Sr(NO₃)₂ (strontium dinitrate) (space group Pa3̄), electrons in the conduction band by HSE06 + SOC (remark: The electrons are so heavy that they may hop rather than move in bands, which the calculation assumes) => Seebeck coefficient S at T = 600 K and doping concentration 1e+18 cm⁻³ -849 uV/K, Seebeck coefficient S at T = 600 K and doping concentration 1e+19 cm⁻³ -650 uV/K, Seebeck coefficient S at T = 600 K and doping concentration 1e+20 cm⁻³ -452 uV/K, Seebeck coefficient S at T = 600 K and doping concentration 1e+21 cm⁻³ -251 uV/K
ThPtSn (space group F-43m), holes by HSE06 + SOC => Seebeck coefficient S at T = 600 K and doping concentration 1e+18 cm⁻³ 658 uV/K, Seebeck coefficient S at T = 600 K and doping concentration 1e+19 cm⁻³ 461 uV/K, Seebeck coefficient S at T = 600 K and doping concentration 1e+20 cm⁻³ 271 uV/K, Seebeck coefficient S at T = 600 K and doping concentration 1e+21 cm⁻³ 107 uV/K
O₈Rb₂Se₂Sr (space group R3̄m), positive charge carriers (holes) by HSE06 + SOC (remark: The holes are so heavy that they may hop rather than move in bands, which the calculation assumes) => Seebeck coefficient S at T = 600 K and doping concentration 1e+18 cm⁻³ 878 uV/K, Seebeck coefficient S at T = 600 K and doping concentration 1e+19 cm⁻³ 679 uV/K, Seebeck coefficient S at T = 600 K and doping concentration 1e+20 cm⁻³ 481 uV/K, Seebeck coefficient S at T = 600 K and doping concentration 1e+21 cm⁻³ 283 uV/K
Nd2O2(O2) (space group C2/m), electrons by r²SCAN + SOC => Seebeck coefficient S at T = 600 K and doping concentration 1e+18 cm⁻³ -682 uV/K, Seebeck coefficient S at T = 600 K and doping concentration 1e+19 cm⁻³ -484 uV/K, Seebeck coefficient S at T = 600 K and doping concentration 1e+20 cm⁻³ -292 uV/K, Seebeck coefficient S at T = 600 K and doping concentration 1e+21 cm⁻³ -131 uV/K